Computed values

Crystal & Space group & Case & Functional & Remark & Ballistic conductance normalised to width [G₀/nm] & Ballistic conductance per unit cross-sectional area [×10¹⁵ S/m²] & Conductance per unit cross section relative to bulk in the ballistic limit & Bulk-normalized conductivity (CRTA, same τ as bulk) & Majority-spin fraction of the ballistic conductance [%] \\
\hline
MoP & P-6m2, #187 & free-standing (0001) nanofilm (thickness 0.8 nm), 5 atomic planes, both outermost planes Mo, [1-100] transport at 300 K & r2SCAN meta-GGA & not checked against measurements; magnetic here, unlike the bulk, perhaps spuriously; functionals differ widely on its moments & 7.29 & 0.710 & 1.20 & 0.734 & 43 \\